Calculated properties

At the HSE06-D3(BJ)//r2SCAN+rVV10 with a CCSD(T) cluster correction level, the reaction O-AlEt(OH)* + H2O → O-Al(OH)2* + C2H6 (co-reactant's ligand exchange; following O-H* + AlEt3 → O-AlEt2* + C2H6 and then O-AlEt2* + H2O → O-AlEt(OH)* + C2H6; the grafted Al is bonded to one O and one OH of the surface) on OH-terminated α-cristobalite SiO$_2$(101) with 4.9 OH nm⁻² as single silanols (1.63 nm² cell) (remark: not checked against measurements; includes a rearrangement of the surface) shows an initial-state adsorption energy ΔE$_{ads}$ (negative if energetically favourable) of -1.03 eV.